formula & space group & method & lowest frequency by r2SCAN with dispersion forces among the waves that double the primitive cell (negative if imaginary) [cm⁻¹] & highest phonon at Γ without the LO shift by r2SCAN [cm⁻¹] & lowest optical phonon at Γ (negative if imaginary) by r2SCAN [cm⁻¹] & mean phonon frequency by r2SCAN [cm⁻¹] & zero-point energy by r2SCAN [meV per atom] & ratio of the lowest phonon gap's upper edge to its lower by r2SCAN with dispersion forces (1 if there is no gap) \\
\hline
Zn2SiO4 phase III & - & r2SCAN+rVV10, harmonic & 38.9 & 1030 & 67 & 428 & 79.5 & 1.22 \\
orthorhombic RbLi2BO3 & Pnma, No. 62 & r2SCAN+rVV10, harmonic & 47.3 & 1321 & 50 & 463 & 86.2 & 1.07 \\